Calculated properties

Measurements on Te1 Y1 (Fm-3m) find a superconducting temperature of 1.02 K. isotropic Eliashberg theory in PBEsol gives Te1 Y1 (P4/nmm, no. 129) a superconducting Tc within the isotropic approximation to Eliashberg theory of 0.4 K.